| Crystal | Space group | Functional | Result |
|---|---|---|---|
| Ca2Pd6Ge | P-3m1 | DFT (r2SCAN) | plasma frequency 4.52 eV; rms Fermi velocity 6.85 ×10⁵ m/s; resistivity times mean free path 17.2 ×10⁻¹⁶ Ω m²; lowest plasma frequency 3.64 eV; highest plasma frequency 5.91 eV; resistivity times mean free path along best axis 10.9 ×10⁻¹⁶ Ω m² |
| KGdMnSe3 | Cmcm | hybrid DFT (HSE06) | calculated least direct gap 2.96 eV |
| zinc-blende ZnS | F-43m | DFT (r2SCAN) | distance to the next valence band 0.00 eV |
| Mg3BiSb | P3m1 | r²SCAN+rVV10 shifted to the HSE06 gap | calculated onset above band gap 0.95 eV; onset of direct absorption at 10 per μm 1.73 eV; direct absorption at 589 nm 18 per μm; efficiency of an ideal solar cell 0.5 μm thick by direct absorption 5.4 % |